DFT results

Within r²SCAN+rVV10, the reaction H* + H* → H2(g) (recombinative desorption) at two bonded surface atoms (In-H and As-H) on otherwise uncovered (110) surface of GaAs (1.35 nm² supercell) (remark: this method missed its lab check on barriers; a higher saddle may lie on the way) is found to have an Ea of 1.44 eV and an Ea,rev (from adsorbed products) of 1.54 eV. Within optB88-vdW//rev-vdW-DF2, the surface reaction NH₃* + I* → NH₂* + HI* on D0₂₃-structured ZrAl₃(110) terminated by Al (remark: not checked against measurements) is found to have a reaction energy with each species adsorbed separately of 0.98 eV. Within r²SCAN on HSE06 geometries, gold substituting for silicon in 3C-silicon carbide in F4̄3m (3C polytype, charge +2, spin 1/2, about C3v symmetry, nucleus: C with 3 Si at 1.88 to 1.91 Å and 1 Au at 2.09 Å, 3.45 Å from the atom with the most spin, mean of 3 alike) is found to have a site spin magnetisation (Voronoi-cell integration) of 0.066 electrons. cyclopentadienylcobalt dicarbonyl on clean Pt(111) (associative (non-dissociative) adsorption at 0.94 nm⁻²) was studied in r²SCAN+rVV10 (remark: this method missed its lab check; the program warned about an electronic state), where its Ead (negative values indicate attraction to the surface) equals -3.17 eV. Within PBEsol, a substrate-free layer, 3 nm thick, parallel to the (111) plane of cobalt in Fm3̄m (15-layer slab) (remark: not checked against measurements) is found to have a formation energy per atom relative to the parent bulk crystal at 0 K of 0.106 eV atom⁻¹ and an energy relative to bulk, normalised to the nominal surface area (T = 0 K) of 2.46 J/m^2. a short-circuited TiN(111)/Hf₀.₅Zr₀.₅O₂(001)/TiN(111) capacitor with a polar Pca2_1 film and Ti-terminated electrodes (8 cation planes thick, ordered alloy, rock-salt TiN strained to fit the film, single domain, polarization counted from cubic fluorite, with Ge in place of all the outermost cations at its top interface, polarized away from the top interface, at the interface that the polarization points away from) was studied in r²SCAN+rVV10 (remark: not checked against measurements; an interface reacted; the film became distorted at an interface; the film reconstructed here), where its out-of-plane separation Δz between the film's outermost cations and the electrode's terminating plane equals 2.48 Å, its first-layer buckling of the electrode equals 0.22 Å, its areal Bader charge density of the nearer half of the electrode equals 9.99 e/nm², its average Bader charge of the film's outermost O atoms equals -1.27 e and its largest outward offset of the film's O from its terminal cation layer equals 1.47 Å. Within r2SCAN, an O vacancy holding two H in amorphous In-Ga-Zn oxide (In:Ga:Zn = 1:1:4) (remark: a learned potential made the glass; not checked against measurements) is found to have a SD across sites of the lowest single-hop Ea (2 M–H → M–H + OH, charge state 0) of 0.29 eV. the reaction SiN(CH3)2* → N(CH3)2* + Si* on Sc/Si-terminated ScSi(010) (axes c < a < b) was studied in optB88-vdW//rev-vdW-DF2 (remark: the same calculation in rev-vdW-DF2 missed its lab check), where its forward activation barrier from the adsorbed reactant equals 0.33 eV. The etch step (*O)3SiF + HF(g) + NH3(g) → (*O)2SiF2 + *OH + NH3(g) (HF breaking the Si-O back bond, with NH3 as the proton's relay) on a-SiO₂ (1.4 free OH nm⁻²) (attack on the 1.65 Å bond of the Si with pre-reaction bonds to F (1.58 Å) and O (1.63, 1.63, 1.65 Å), in a cell of 1.45 nm²) was studied in r²SCAN+rVV10 (remark: one patch of a glass that a learned potential made; one site of one small amorphous model; the saddle covers only a later part of the step; the surface is metastable, as it has a lower form), where its Si-F distance at the transition state (a bond that the reaction forms) equals 1.64 Å, its N-H distance at the transition state (a bond that the reaction forms) equals 1.03 Å, its O-H distance at the transition state (a bond that the reaction forms) equals 1.50 Å, its fluorine–hydrogen separation in the transition state for the bond that breaks equals 2.59 Å, its nitrogen–hydrogen separation in the transition state for the bond that breaks equals 1.11 Å and its silicon–oxygen separation in the transition state for the bond that breaks equals 2.17 Å. the reaction Hf(N(CH3)2)4(g) + 9/2 (CH3)3CNH2(g) → HfN(s) + CH3C(CH2)CH3(g) + 4 CH3NCH2(g) + 7/2 HCN(g) + 21/2 CH4(g) was studied in r²SCAN+rVV10//rev-vdW-DF2 (remark: this method missed its lab check, putting depositions too far uphill), where its ΔE_elec of reaction equals 7.47 eV, its reaction free energy at 200 °C with each gas at 1 bar equals -3.40 eV, its reaction free energy at 300 °C with each gas at 1 bar equals -5.36 eV and its reaction free energy at 400 °C with each gas at 1 bar equals -7.30 eV. Within HSE06, an added C atom (bonded to 3 O at 1.23 to 1.32 Å; 1.7 Å into the amorphous InGa3Zn2O8 from the interface) at C on O's site with added H (charge +7; 2.9 Å into the amorphous InGa3Zn2O8 from the interface) in a stack of amorphous HfO2 on amorphous InGa3Zn2O8 (remark: one small model of the interface; includes a wider rearrangement of the stack; an unsure alignment; atoms move off their sites) is found to have a ground-state IAO charge of C of 0.78 e. The reaction Mn* + 2 Cl* + 2 CH3OH(g) → Mn vacancy + Mn(OCH3)2(g) + 2 HCl(g) at a top Mn atom (originally bonded to 5 Cl) on MnCl₂(101̄4) facet (1.58 nm² supercell) was studied in r²SCAN+rVV10 (remark: this method missed its lab check on which materials etch), where its net reaction energy per atom removed equals 4.58 eV.